{"formula": "MgV4O10·4H2O", "sg": "P-1", "xc": "r2SCAN+U", "volume [Å³/atom]": 11}
{"formula": "(10-11)-oriented Zr4AlC3 surface", "sg": "P63/mmc", "case": "terminated by Zr over C (out of ZrC), Al, Zr, Zr, Zr, C, C, ZrC, Zr, Al, C and Zr", "xc": "DFT-r2SCAN", "work function [eV]": 3.3}